Computed values

We ran DD-r2SCAN on the (V_Si–V_N) defect complex in beta-Si3N4 (P63/m) (on N bonded to 3 Si at 1.74 Å on average, magnetization 1 μB per cell at charge 0 and 0 μB per cell at charge -1, not the lowest-energy form at charge 0) (remark: such values missed their lab check) and found that its emission width at 0 K (electron capture at charge 0) is 0.70 eV and its emission width at 0 K (hole capture at charge -1) is 0.65 eV.

We ran r2SCAN+rVV10 on rescaled r2SCAN geometries on Br_i in CuAl2 (I4/mcm) (in equilibrium with HBr and H2 at 1 bar each, compound phases excluded) (remark: not checked against measurements; the small cell strains the interstitial, raising its energy) and found that its log10 of the solubility in Br atoms per host atom (100 °C) is -45.9, its log10 of the solubility in Br atoms per host atom (400 °C) is -27.9 and its log10 of the solubility in Br atoms per host atom (800 °C) is -19.5.

We ran RPBE//rev-vdW-DF2 on NiCp adsorbed on Si-terminated NiSi2(111) (remark: the same calculation in rev-vdW-DF2 missed its lab check) and found that its formation energy (against Ni(s), CH4(g) and H2(g)) is 5.94 eV.

When the reaction [C6H6N]* + Hf(NMe2)4 → NMe2* + [C6H6N]Hf(NMe2)3 (Hf(NMe2)4 = tetrakis(dimethylamido)hafnium) at a full inhibitor layer of aniline (bound by aniline + OH* → C6H6N* + H2O; 4.2 per nm²), less one molecule per cell, on Cu2O(100) with 5.6 bridging OH/nm² (model of native copper oxide) (cell footprint 1.43 nm²) is calculated with HSE06-D3(BJ)//r2SCAN+rVV10 (remark: not checked against measurements; a higher saddle may lie on the way; an unconfirmed saddle), the transition-state energy (relative to the separated reactants) is 1.87 eV and the activation barrier (from the adsorbed state) is 2.87 eV.

When a Si dangling bond (backed by two O and one Si) near the interface of SiO2 on Si(111) (1.4 Å into the amorphous SiO2 from interface 1, total charge 0, reaction: Si• + NH3 → Si-NH2 + H) is calculated with DFT-HSE06 (remark: one path at one site in one model; the released atom ends up bonded, not free; an end point may not be fully relaxed; more than one step, with one saddle converged; not checked against measurements), the energy of the transition state relative to the neutral dangling bond alone and NH3 in the gas is 0.38 eV.

When an O atom (bonded to 2 Ga and 1 Zn; to 1 In, 2 Ga and 1 Zn without the defect; 2.33 Å from the defect) at interstitial H (charge -1; as a hydroxyl; nearest metals Zn at 2.6 Å, Zn at 2.6 Å, In at 2.7 Å, Ga at 2.8 Å and Ga at 3.1 Å) in InGaZnO4 (amorphous, low density, 4.75 g/cm³) is calculated with LAK on r2SCAN geometries (remark: such values missed their lab check; a learned potential made the glass; metals trap two of the electrons, and in HSE06 such forms are almost never as stable as charge +1; the sign means little, as η is near 1), the quadrupole coupling C_Q of ¹⁷O is -4.00 MHz.

When a surface Ru atom (bonded to 6 Al and 4 Ru, and to 2 C of the adsorbate; 0.2 Å above the adsorbate-free surface's top heavy atom) beside intact adsorbed W(CO)6 on pristine RuAl (110) facet (adsorbed at an areal density of 1.00/nm²) is calculated with PBEsol ΔSCF on r2SCAN+rVV10 geometries (remark: its lab check passed, but had no case like this; at best metastable, as a reacted form is lower), the core-level Ru 3d5/2 binding-energy shift (relative to the substrate's own line) is 0.56 eV.

When Hf_In in bixbyite In2O3 (Wyckoff position 24d, 6-fold coordinated by O, mean distance 2.19 Å, chemical potentials at the lowest formation energy: Δμ(Hf) = -5.26 eV, Δμ(In) = -0.02 eV (referenced to the elements)) is calculated with r2SCAN with HSE06 band edges + a hydrogenic model with r2SCAN's band mass (remark: not checked against measurements), the formation energy with Fermi level at valence band top (charge 0) is -0.26 eV.

We ran r2SCAN+rVV10 on wurtzite AlN with Ca on 8.33% of the cation sites and Zr on 8.33% of the cation sites ((0001) film at -1% biaxial strain, one quasi-random Al40Ca4Zr4N48 cell, single domain) and found that its clamped-ion piezoelectric constant e33 is -0.53 C/m², its internal-strain part of the piezoelectric constant e33 is 2.04 C/m² and its clamped-ion elastic constant C33 is 432 GPa.

We ran RPBE + defect scattering theory on V_Al in Al3Ir (P63/mmc) (Al 4f site) (remark: not checked against measurements; the lattice has imaginary phonons in one or more functionals; may not be converged with the cell's size; a host atom left its site as it relaxed) and found that its residual resistivity in the dilute limit (averaged over directions) is 43.4 μΩ cm per at.%.

When TaNiP2 (Pnma) (r2SCAN structure, axes b < a < c) is calculated with DFT-r2SCAN, the mean Fermi velocity is 4.30 ×10⁵ m/s.

We ran scalar-relativistic r2SCAN on a free pair of neutral nickel and tellurium atoms (spin-polarized (unrestricted), lowest state found) and found that its net number of unpaired spins (0.3 Å apart) is 2, its net number of unpaired spins (0.4 Å apart) is 2, its net number of unpaired spins (0.45 Å apart) is 0.00, its net number of unpaired spins (0.5 Å apart) is 0.00, its net number of unpaired spins (0.6 Å apart) is 0.00 and its net number of unpaired spins (0.7 Å apart) is 0.00.

When the (H_i–N_O) defect complex in corundum (Al2O3) (charge -1, spin 1/2, about C1 symmetry, nucleus: O with 4 Al at 1.87 to 1.98 Å and 1 H at 2.04 Å, 2.04 Å from the atom with the most spin, mean of 2 alike) is calculated with DFT-HSE06 (remark: this charge is never the stable one), the isotropic ¹⁷O hyperfine coupling a is -39.1 MHz, the axial ¹⁷O hyperfine coupling b (A∥ = a + 2b) is -9.12 MHz, the quadrupole coupling eQVzz/h of ¹⁷O is 2.31 MHz, the field-gradient asymmetry η is 0.50, the net spin on the atom (in its Voronoi cell) is 0.050 electrons and the net s spin on the atom (in its PAW sphere) is 0.005 electrons.

When the gas-phase dissociative ionization e⁻ + Sn(allyl)Cl3 → Sn(allyl)Cl2⁺ (rearranged) + Cl + 2 e⁻ is calculated with PBE0-D3(BJ)//ωB97X-D3(BJ) (remark: not checked against measurements), the thermochemical threshold energy at 0 K is 10.72 eV.

When the gas-phase dissociative electron attachment e⁻ + c-C2H4O → C2H3O (SMILES [CH]1CO1) + H⁻ (parent molecule: ethylene oxide) is calculated with B2GP-PLYP-D3(BJ)//ωB97X-D3(BJ) (remark: not checked against measurements), the thermochemical threshold energy at 0 K is 3.82 eV.

We ran transition-state theory on rev-vdW-DF2//r2SCAN+rVV10 on SiH4 adsorbed on bare Ge(100) slab with buckled Ge–Ge dimers in p(2×2) periodicity (cell footprint 1.28 nm²) (remark: this method missed its lab check on desorption) and found that its Arrhenius activation energy of molecular desorption (250 °C) is 0.19 eV, its log10 of the rate constant of molecular desorption in s⁻¹ (150 °C) is 12.1, its log10 of the rate constant of molecular desorption in s⁻¹ (250 °C) is 12.5, its log10 of the rate constant of molecular desorption in s⁻¹ (350 °C) is 12.8 and its log10 of the rate constant of molecular desorption in s⁻¹ (450 °C) is 13.0.

We ran RPBE on r2SCAN geometries on In_Zr at the (0001) I2 stacking fault in Zr (P63/mmc) (remark: not checked against measurements) and found that its segregation energy (on the site nearest the fault plane, negative if bound) is -0.224 eV.

When an O atom (bonded to 1 In and 2 Ga at 1.81 to 2.32 Å) in amorphous In-Ga oxide (In:Ga = 1:5) (defect-free, quenched sample 2) is calculated with HSE06 on r2SCAN geometries (remark: such values missed their lab check; a learned potential made the glass; the sign means little, as η is near 1), the quadrupole coupling C_Q of ¹⁷O is 4.42 MHz.

We ran DFT-HSE06 on Y_Be in wurtzite BeO (remark: this method missed its lab check) and found that its lowest stable charge is -3 e.

We ran DFT-HSE06 on interstitial H near the pseudomorphic Al0.25Ga0.75N/GaN(0001) interface (GaN side of interface 1 ((0001) Ga face, adjoining Al0.25Ga0.75N), distance 5.3 Å, bonded neighbors 1 N for charge +1 and 3 Ga for charge -1) (remark: one site in one model; a metastable level; this method missed its lab check) and found that its transition level above valence band of GaN (0/-1) is 2.02 eV, its transition level below conduction band of GaN (0/-1) is 1.19 eV, its transition level above valence band of Al0.25Ga0.75N (0/-1) is 2.28 eV and its transition level below conduction band of Al0.25Ga0.75N (0/-1) is 1.43 eV.

When an O atom (in Cl3OW; bonded to W, and to Si of the surface) of reacted WOCl4 (split into Cl3OW (on Ni and Si) and Cl (on Si)) on clean NiSi(010) surface (indexed in Pnma with b as the shortest axis) (adsorbed at an areal density of 0.89/nm²) is calculated with RPBE ΔSCF on r2SCAN+rVV10 geometries (remark: not checked against measurements; the thin slab distorts; the surface is metastable, as it has a lower form; other products may be lower), the core-level O 1s binding-energy shift (relative to O bonded to W in gaseous WOCl4, after adding the adsorbate-free surface's work function) is -3.41 eV.

When the Ti(OH)3-OTi(OH)3 + HF2⁻ + NH4⁺ reaction (aqueous, Ti-O cleavage, TiO2 cluster model) (3 additional explicit water molecules, 1 M preassociated etchant, incoming ligand binds to the metal first) is calculated with r2SCAN-D4/SMD//B3LYP-D4 (remark: this method missed its lab check; the change with temperature is unreliable; the metal has fewer neighbors than in many solids, so may react far more easily than its film; the metal may hold too few waters; ωB97M-V's barriers on metals are below measured ones; forms with a further bridge, which can be much lower, were left out), the log10 of the Eyring rate per bond in s⁻¹ (80 °C, 1 mol/L of preassociated etchant) is 5.7.

We ran LAK on r2SCAN geometries on an O atom (bonded to 3 In and 1 Ga; 3.58 Å from the defect) at an O vacancy (charge 0; the missing O was bonded to 4 In; nearest metals In at 1.6 Å, In at 2.0 Å, In at 2.2 Å, In at 2.6 Å and Ga at 3.7 Å) in amorphous In-Ga-Zn-O (In:Ga:Zn = 4:1:1) (remark: such values missed their lab check; a learned potential made the glass; it may ionize in a larger cell) and found that its quadrupole coupling C_Q of ¹⁷O is 2.69 MHz.

We ran DFT-PBEsol on B-doped wurtzite AlN with B on 6.25% of cation sites (fully relaxed, single Al45B3N48 SQS, single domain) (remark: not checked against measurements) and found that its piezoelectric constant e33 is 1.53 C/m², its piezoelectric constant e31 is -0.61 C/m², its piezoelectric constant e15 is -0.30 C/m² and its piezoelectric constant e31,f of a clamped film is -1.07 C/m².